Computed values

In the lab, Na2TiO3 (A) shows a formation enthalpy of -1576.1 kJ/mol (298 K). According to r2SCAN+rVV10, Na2TiO3 (space group No. 15) has a heat of formation of -2.69 eV per atom.
According to r2SCAN+rVV10, NiBi6Cl (space group No. 12) has a heat of formation of -0.15 eV per atom.
According to PBEsol, Ti4MoTe4 (space group No. 87) has a heat of formation of -0.69 eV per atom.
Experiment gives PbI2 (P-3m1) a formation enthalpy of -175.48 kJ/mol (298 K). At the r2SCAN+rVV10 level, lead iodide (space group No. 62) shows a heat of formation of -0.71 eV per atom.
At the r2SCAN level, Pa2Ru3Ga (space group No. 194) shows a heat of formation of -0.52 eV per atom.
At the r2SCAN+rVV10 level, MgAl2Te4 (space group No. 227) shows a heat of formation of -0.61 eV per atom.
According to r2SCAN, NaAuCd4As2 (space group No. 166) has a heat of formation of -0.31 eV per atom.
At the r2SCAN level, Rb3TeO4F (space group No. 215) shows a heat of formation of -1.80 eV per atom.